Ba5Sn [P4/mmm] / PET-OMat-S (machine-learned potential) / atomic volume 56 Å3/atom